DFT results

r²SCAN+rVV10 predicts that Ag2LiCs3Te3 (Pmmn) (remark: without LO-TO splitting) has a maximum zone-center phonon frequency (no LO-TO splitting) of 279 cm-1. DFT (r2SCAN) predicts that Lu3AlO6 (R-3) has a mass density of 8.71 g/cm³, a signed distance to the hull of all other phases (positive above) of 33 meV per atom and a crystal binding energy relative to isolated atoms of 7.07 eV atom⁻¹. DFT (r2SCAN) gives Sc2HfNi2Ge3 (Cmcm) a magnetic moment per atom of 0.00 Bohr magnetons per atom. DFT (r2SCAN) predicts that Lu2FeN3 (Immm) has a magnetic moment per atom of 0.00 Bohr magnetons per atom. DFT-LDA gives Ta4TiC5 (I4/m) an absorption length at 30.4 nm (TDDFT) of 5.9 nm, an absorption length at 58.4 nm (TDDFT) of 6.1 nm, a reflectivity at 30.4 nm (TDDFT) of 3.95 % and a reflectivity at 58.4 nm (TDDFT) of 35.3 %. DFT (r2SCAN) gives NaNbSiO5 (Cc) a magnetic moment per atom of 0.00 Bohr magnetons per atom. DFT (r2SCAN) gives IrPd3Te4 (P-3m1) a theoretical energy band gap of 0.00 eV. DFT (PBEsol) predicts that SnSrLi2S4 (I-42m) has an enthalpy of formation of -1.26 eV atom⁻¹. DFT (r2SCAN) predicts that SrTl3Cl5 (Cm) has an optical dielectric constant of 3.99. DFT (PBEsol) predicts that SrPdH3 (Pm-3m) has a volume of 10.9 Å^3/atom. DFT (r2SCAN) gives AgCaLi (Pnma) a volume of 23.7 Å^3/atom. r²SCAN+rVV10 predicts that LiSCN (lithium rhodanide) (Cmcm) has a theoretical energy band gap of 3.65 eV.